pseudomorphic Re/Cu(100), 1 ML by r2SCAN+rVV10 (remark: a stack has a lower form in a 2×2 cell) -> Φ 5.58 eV, shortest bond from the contact layer to a substrate Cu atom 2.68 angstrom, mean Bader charge per first-layer atom -0.03 e, abs(ms) per atom in the topmost layer, Hirshfeld partitioning 0.00 Bohr magnetons, d-band center (εd) of the topmost layer relative to EF -1.20 eV
reaction of Si(NHSiH3)2(OH)-NHSiH3 (SiN cluster model) with liquid water to break the Si-N bond, neat H₂O, direct path not via an adduct, 3 added explicit H₂O by ωB97M-V/SMD//B3LYP-D4 (remark: this method missed its lab check; the change with temperature is unreliable; ωB97M-V's Si-N barriers are far below those from measured etch rates) -> Δ‡G at 80 °C (greatest increase from the reactants or any preceding local minimum) 109.5 kJ mol⁻¹, log10(k_Eyring/s⁻¹) per bond at 80 °C in pure water -3.3, Δ‡G at 160 °C (greatest increase from the reactants or any preceding local minimum) 123.5 kJ mol⁻¹, log10(k_Eyring/s⁻¹) per bond at 160 °C in pure water -1.9
the reaction SiHF* → SiH* + F* on Ni-terminated δ-Ni2Si(100) (axes b < a < c) by harmonic transition-state theory on optB88-vdW//rev-vdW-DF2 (remark: the same calculation in rev-vdW-DF2 missed its lab check on barriers) -> base-10 logarithm of the forward reaction rate constant in s⁻¹ at 200 °C -1.4, base-10 logarithm of the forward reaction rate constant in s⁻¹ at 300 °C 1.0, base-10 logarithm of the forward reaction rate constant in s⁻¹ at 400 °C 2.8, log10 of the reverse rate coefficient in s⁻¹ per surface site at 300 °C, for unit coverages of the reacting species 6.1
gas-phase reaction GaH2(nPr) → GaH2 + nPr by ωB97M(2)//PBE0-D3(BJ) (remark: not checked against measurements) -> enthalpy of bond dissociation at 298 K 305.5 kJ mol⁻¹
wurtzite AlN [P63mc], O on N's site next to a vacancy of Al, charge -1, spin 1/2, about C1 symmetry by PBEsol on HSE06 geometries -> total spin population on the Al atoms 0.02 electrons, total spin population on the N atoms 0.98 electrons, total spin population on the O atoms 0.00 electrons
F-loss channel forming CoFCl⁻ in DEA to gaseous CoF2Cl by B2GP-PLYP-D3(BJ)//ωB97X-D3(BJ) (remark: not checked against measurements; spin-contaminated) -> thermochemical threshold at 0 K 0.64 eV
beta-Si3N4, hafnium-for-silicon substitution, charge 0, atom: N with 3 Si at 1.76 to 1.77 Å and 1 Hf at 2.85 Å, 2.8 Å from the defect by DFT-r2SCAN -> ground-state Bader charge of N -2.31 e, defect-induced change in the Bader charge on nitrogen 0.00 e
elementary step BH3* + * → BH2* + H* on Rh(211) by r2SCAN+rVV10//rev-vdW-DF2 (remark: the same calculation in rev-vdW-DF2 missed its lab check; the slab's lower magnetic state isn't used) -> Ea from the adsorbed reactant 0.23 eV, apparent activation energy relative to the gas-phase reactant -2.83 eV